TaTc (space group No. 221), (211) surface / r2SCAN+rVV10 / WF 4.00 eV
BaPtP (space group No. 198), (100) surface / DFT-r2SCAN / WF 2.99 eV
Mg$_{3}$Au (space group No. 194), (20$\bar{2}$3) surface / DFT-r2SCAN / WF 3.58 eV
FeBe3 (space group Pm-3m), (111) surface, no spin / DFT-PBE / WF 5.18 eV
hcp Al (space group No. 194), (0001) surface / DFT-r2SCAN / WF 4.05 eV [lab value: Al (Fm-3m): work function = 4.17 eV (measured in UHV)]
La$_{2}$ThBi$_{3}$ (space group No. 139), (001) surface / r2SCAN+rVV10 / WF 3.18 eV
ThAs$_{2}$ (space group No. 62), (102) surface / r2SCAN+rVV10 / WF 4.24 eV
La$_{2}$IrSi$_{3}$ (space group No. 191), (10$\bar{1}$1) surface / DFT-r2SCAN / WF 3.00 eV
Sr2W6P9 (space group P-62m), (0001) surface / DFT-PBE / WF 1.83 eV
purple plague (AuAl2) (space group Fm-3m), (100) surface / DFT-PBE / WF 4.49 eV
La2BiO2 (space group I4/mmm), (001) surface / DFT-r2SCAN / WF 5.18 eV
B2 ZrRu (space group No. 221), (211) surface / DFT-PBE / WF 3.40 eV